Simulation summary

crystal  case  functional  result
hydroxylated m-HfO2(-111) (2.3 terminal OH nm⁻², 2.3 bridging OH nm⁻²)  reaction O-H* + AlMeCl2 → O-AlCl2* + CH4 (first ligand exchange), 1.31 nm² supercell  r2SCAN+rVV10  TS bond length of the new H-C bond 1.49 Å; TS bond length of the new Al-O bond 1.86 Å; TS bond length of the scissile O-H bond 1.17 Å; TS bond length of the scissile Al-C bond 2.15 Å; lower bound on the imaginary barrier frequency ω‡ 1152 cm-1
hydroxylated β-Ga2O3(010) surface (5.8 terminal OH nm⁻², 5.8 bridging OH nm⁻²)  reaction O-H* + Ga(tBu)3 → O-Ga(tBu)2* + isobutane (first ligand exchange), 1.37 nm² surface cell  r2SCAN+rVV10  d(H–C) at the TS (bond formed) 1.45 Å; d(Ga–O) at the TS (bond formed) 2.11 Å; d(O–H) at the TS (bond cleaved) 1.21 Å; d(Ga–C) at the TS (bond cleaved) 2.40 Å; lower-bound estimate of the transition structure's imaginary frequency 1243 cm-1
hydroxyl-covered α-Al2O3(0001) surface bearing 15.3 bridging OH groups nm⁻²  reaction O-H* + (O)2AlMe* → (O)3Al* + CH4 (later ligand exchange; following O-H* + AlMe3 → O-AlMe2* + CH4 and then O-H* + O-AlMe2* → (O)2AlMe* + CH4; the grafted Al is bonded to two O and one OH of the surface), 1.37 nm² surface cell  r2SCAN+rVV10  d(H–C) at the TS (bond formed) 1.46 Å; d(O–H) at the TS (bond cleaved) 1.23 Å; d(Al–C) at the TS (bond cleaved) 2.11 Å; lower-bound estimate of the transition structure's imaginary frequency 1279 cm-1
hydroxylated anatase TiO2(001) with 4.7 terminal OH/nm²  reaction O-H* + Ti(C5Me5)(OMe)3 → O-Ti(OMe)3* + C5Me5H (first ligand exchange), 1.28 nm² surface cell  r2SCAN+rVV10  d(H–C) at the TS (bond formed) 1.28 Å; d(Ti–O) at the TS (bond formed) 2.49 Å; d(O–H) at the TS (bond cleaved) 1.37 Å; length of the shortest of 5 scissile Ti–C bonds in the TS geometry 2.47 Å; TS bond length r(Ti–C), longest of 5 bonds broken in the reaction 2.56 Å; lower-bound estimate of the transition structure's imaginary frequency 540 cm-1
β-Si3N4(0001) slab with 6.0 NH2 and 6.0 NH surface sites per nm²  reaction N-AlMeCl* + N2H4 → N-AlCl(NHNH2)* + CH4 (co-reactant's ligand exchange; following N-H* + AlMe2Cl → N-AlMeCl* + CH4; the grafted Al is bonded to one N and two NH2 of the surface), 1.50 nm² supercell  r2SCAN+rVV10  TS bond length of the new H-C bond 1.43 Å; TS bond length of the new Al-N bond 1.99 Å; TS bond length of the scissile N-H bond 1.29 Å; TS bond length of the scissile Al-C bond 2.44 Å; lower bound on the imaginary barrier frequency ω‡ 1221 cm-1
α-cristobalite SiO2(101) with 4.9 single Si-OH groups per nm²  reaction O-Fe(C5H5)* + NH3 → O-Fe(NH2)* + CpH (co-reactant's ligand exchange; following O-H* + FeCp2 → O-Fe(C5H5)* + CpH; the grafted Fe is bonded to one O and one OH of the surface), 1.63 nm² surface cell  r2SCAN+rVV10  d(H–C) at the TS (bond formed) 1.27 Å; d(Fe–N) at the TS (bond formed) 1.99 Å; d(N–H) at the TS (bond cleaved) 1.57 Å; length of the shortest of 5 scissile Fe–C bonds in the TS geometry 2.22 Å; TS bond length r(Fe–C), longest of 5 bonds broken in the reaction 2.92 Å; lower-bound estimate of the transition structure's imaginary frequency 863 cm-1